DFT results

## OH-terminated α-cristobalite SiO<sub>2</sub>(101) bearing 4.9 single Si–OH groups per square nanometer, Hf atom (in C6H19GaHfN3O2; bonded to O and 3 N) of the adsorbed product of the step Ga-O-H* + Hf(NMe2)4 → Ga-O-Hf(NMe2)3* + HNMe2 (earlier: GaMe3 binds at O-H and loses Me as CH4, then H2O replaces the grafted group's Me with OH, releasing CH4 (twice)), 0.61 nm⁻² coverage
r2SCAN on r2SCAN+rVV10 geometries results
remark: the product may have lower forms
initial-state Bader charge of Hf (no core hole): 2.37 e
QTAIM charge of Hf in the presence of the core hole, including the hole's charge: 2.40 e
adsorbate's uptake of Bader electrons in response to core ionisation (overstates the charge transfer): 0.10

## a-InGaZnO<sub>4</sub> (cooling rate 3 K/ps), O atom (bonded to 2 Ga and 1 Zn at 1.86 to 2.00 Å), no defects, quench #3
r2SCAN with semicore states results
remark: such values missed their lab check; a learned potential made the glass
¹⁷O quadrupolar coupling constant C_Q: 3.19 MHz